First-principles data

[vdW-DF3-opt2] ZnAgAu2 (R-3m, No. 166), (11-20) facet, slab thickness = 8.6 Å (remark: doubtful: it includes the strain energy of another functional's geometry): surface energy = 1.14 J/m²
[MS2] Al2TeSe4 (I4/m, No. 87), P substituting for Se, 1 in every 16 substituted: net spin moment of the cell = 0.976 μB, largest spin moment on one atom = 0.235 μB
[GGA-PBEsol] EuBrI (Pnma), Cl substituting for Br, 1 in 8: net spin moment of the cell = 56 μB, largest spin moment on one atom = 6.918 μB
[HISS] Au4LaBa3 (P4/mmm, No. 123): density of states within about 0.4 eV of the Fermi level = 0.639 states/eV per atom
[DD-RSH-CAM] dithallium oxide (Tl2O) (R-3m, No. 166), neutral Tl vacancy (site 1 of 2), 24 atoms/cell: computed gap between filled and empty levels = 0.135 eV, net spin moment of the cell = 1 μB, largest spin moment on one atom = 0.207 μB
[HSE06] RhMoZr2 (Fm-3m, No. 225): computed band gap = 0.00 eV
[r²SCAN+rVV10] λ-manganese(IV) oxide, neutral interstitial F atom, 24 atoms/cell (remark: not the ground state): computed widest gap near the Fermi level = 0.614 eV, computed gap between filled and empty levels = 0.614 eV [expt.: undoped MnO2 (β, P42/mnm): band gap = 0.26 eV]
[GGA-PBEsol] Pd4RuTi3 (P4/mmm, No. 123), (110) facet, slab thickness = 11.2 Å: surface energy = 1.93 J/m²